Calculated properties

wurtzite aluminum nitride, pair made of the N self-interstitial and a Si substitutional on Al, charge +1, spin 1/2, about Cs symmetry, nucleus: Al with 4 N at 1.87 to 1.89 Å, 4.21 Å from the atom with the most spin, mean of 2 alike; DD-PBE0 on HSE06 geometries (remark: the isotropic part lacks core polarization); ²⁷Al Fermi contact coupling A_iso: 3.78 MHz; b(²⁷Al) = (A∥ − A_iso)/2: 0.51 MHz